Simulation summary

Calculations on the etch step CH3F(g) → CH3 (on 1 Pd) + F (on 3 Pd) (CH3F breaking its C-F bond) on clean Pd(111) (A = 1.05 nm² per surface cell) with RPBE//r2SCAN+rVV10 (remark: not checked against measurements; its electronic state is in doubt) yield an activation energy from the adsorbed state of 1.89 eV, a transition-state energy relative to the separated reactants of 2.12 eV, a reverse activation barrier, E<sub>a</sub>,rev of 1.41 eV and an overall barrier height, max(E<sub>j</sub> − E<sub>i</sub>) for state j after state i of 2.12 eV.

With RPBE//rev-vdW-DF2, we obtain for the dissociation of adsorbed C<sub>2</sub>H<sub>4</sub> into adsorbed CH<sub>2</sub>CH and H on Ir(211) a barrier height from the adsorbed reactant to the transition state of 0.30 eV and a saddle-point energy with respect to the gaseous reactant of -1.02 eV.

Calculations on an O atom (bonded to 3 In and 1 Ga; 3.34 Å from the defect) at interstitial H (charge +1; as a hydroxyl; nearest metals Ga at 2.3 Å, In at 2.7 Å, In at 2.8 Å, Ga at 2.8 Å and In at 3.0 Å) in amorphous InGaZnO4 with DFT-r2SCAN (remark: such values missed their lab check; a learned potential made the glass) yield a ¹⁷O NMR quadrupolar coupling parameter C_Q of 2.40 MHz and a quadrupole asymmetry parameter η of 0.14.

Calculations on the Zr<sub>i</sub> defect in diamond cubic elemental silicon (total magnetic moment 2 μB for q = +2 and 3 μB for q = +1) with DD-r2SCAN (remark: the spin is unsure) yield a configuration-coordinate difference ΔQ between the q = +2 and q = +1 equilibrium geometries of 0.93 amu^½ Å and a largest single-atom relaxation between charge states +2 and +1 of 0.06 Å.

With PBE0-D3(BJ)//ωB97X-D3(BJ), we obtain for the pre-reactive complex for gas-phase ligand exchange between RhCl(PF3)2 and AlH(CH3)2 to form RhH(PF3)2 and Al(CH3)2Cl (spin-zero state) (remark: not checked against measurements) an enthalpy at 298 K with respect to the infinitely separated reactants of -165.1 kJ/mol.

With vdW-DF2, we obtain for the H<sub>2</sub>Se adsorption complex on clean Mo(110) (molecularly adsorbed at 0.89 per nm²) (remark: the same calculation in r2SCAN+rVV10 missed its lab check; at best metastable, as a reacted form is lower in r2SCAN+rVV10) an adsorption energy E<sub>ads</sub> (negative = exothermic) of -0.52 eV.

With DFT-HSE06, we obtain for O vacancy near the amorphous Hf<sub>0.5</sub>Zr<sub>0.5</sub>O<sub>2</sub>/amorphous SiO<sub>2</sub> interface (distance to interface 1 = 2.7 Å, in a-Hf<sub>0.5</sub>Zr<sub>0.5</sub>O<sub>2</sub>, nearest neighbors 2 × Hf, 1 × Zr) (remark: one site in one model; includes a wider rearrangement of the stack; not converged with the cell's size; a lower structure may be missing; this method missed its lab check) a U_eff (q = +1) of -0.41 eV.

Calculations on the aqueous cleavage of the Ge-O bond of GeH2(GeH3)-OH (a cluster model of germanium) by H2O2 (keeping its O-O bond) (microsolvated by 3 extra waters, 1 mol/L etchant, associative route) with LC-ωPBE-D3(BJ)/SMD//B3LYP-D4 (remark: this method missed its lab check; in ωB97M-V/SMD it lies below a neighboring minimum, so is no barrier from that side) yield a free energy of TS1 with respect to the isolated reactants at 25 °C (Ge–O formation with 2 H transfers) of 95.2 kJ/mol and a G(TS2) − ΣG(isolated reactants) for Ge–O bond breaking with 2 H transfers at 25 °C of 95.7 kJ/mol.

Calculations on Rh(CH2CHCH2)3 adsorbed on Si-terminated MnP-type RhSi(011) (axes b < a < c) with optB88-vdW//rev-vdW-DF2 (remark: the same calculation in rev-vdW-DF2 missed its lab check) yield an E<sub>ads</sub> (negative if bound) of -1.42 eV and a reaction energy of formation from solid rhodium, gaseous CH<sub>4</sub> and gaseous H<sub>2</sub> of 8.94 eV.

Calculations on a single Mo adatom on Cu(111) with Sn in a quarter of its top layer with RPBE (remark: not checked against measurements; functionals disagree on its spin; the added element's arrangement is assumed) yield a lowest hopping diffusion barrier of 0.269 eV.

With vdW-DF2, we obtain for EtSH adsorbed on Co(0001), with a full layer of H in fcc hollows (molecularly adsorbed at 1.19 per nm²) (remark: not checked against measurements) an adsorption energy E<sub>ads</sub> (negative = exothermic) of -0.33 eV.

Calculations on CH<sub>2</sub>CHCC(a) → CHCHCC(a) + H(a) on the Al-terminated (110) face of Al<sub>3</sub>Ta with rev-vdW-DF2 (remark: this method missed its lab check) yield a barrier height from the adsorbed reactant to the transition state of 1.15 eV.

With DFT-HSE06, we obtain for tetragonal ZrO<sub>2</sub>:Al,V (P42/nmc, 9.38% Al and 9.38% V relative to all cations) (fully relaxed, single Zr<sub>26</sub>Al<sub>3</sub>V<sub>3</sub>O<sub>64</sub> SQS) (remark: not checked against measurements; the tetragonal cell is distorted, and is tetragonal only on average) a shortest axis of the pseudocubic unit cell of 5.017 Å, a b<sub>pc</sub> (a<sub>pc</sub> ≤ b<sub>pc</sub> ≤ c<sub>pc</sub>) of 5.025 Å and a largest pseudocubic lattice parameter of 5.301 Å.

Calculations on gaseous GeMeCl (name: chloro(methyl)germanium) with PBE0-D3(BJ)//ωB97X-D3(BJ) (remark: not checked against measurements) yield a vertical IE of 9.01 eV, an AIE of 8.67 eV, a vertical electron affinity (VEA) of 0.86 eV, an EA (adiabatic) of 1.04 eV and an anion vertical detachment energy of 1.18 eV.

Calculations on the gas-phase DEA reaction GaHCl<sub>2</sub> + e⁻ → GaHCl⁻ + Cl with r2SCAN-D4//ωB97X-D3(BJ) (remark: not checked against measurements) yield a thermochemical threshold at 0 K of 2.45 eV.

With r2SCAN on HSE06 geometries, we obtain for Y on Ti's site in anatase TiO2 (I41/amd) (charge +1, spin 1, about D2d symmetry, nucleus: O with 3 Ti at 1.92 to 1.99 Å, 2.68 Å from the atom with the most spin, mean of 8 alike) (remark: a lower, rearranged state exists; the sign means little, as η is near 1) an e²qQ/h for ¹⁷O of 1.05 MHz.